DFT results

## silicon, Sc_Si, charge 0, spin 1/2, about Cs symmetry, nucleus: Si with 4 Si at 2.35 to 2.36 Å, 7.17 Å from the atom with the most spin, mean of 2 alike
r2SCAN on HSE06 geometries results
remark: sensitive to the k-mesh; the isotropic part lacks core polarization
²⁹Si isotropic hyperfine coupling constant: -4.23 MHz
A_dip(²⁹Si) (A∥ = A_iso + 2A_dip): -1.34 MHz